First-principles data

r2SCAN run on Hf1 N4 Si1 Zr1 (space group Imma) finished: net moment = 0.00 μB/atom
PBEsol run on Ir2 Os3 Si4 Zn1 (space group R-3m), compare: mixture finished: volume in PBEsol = 12.80 Å³ per atom, formation energy in PBEsol = -0.410 eV per atom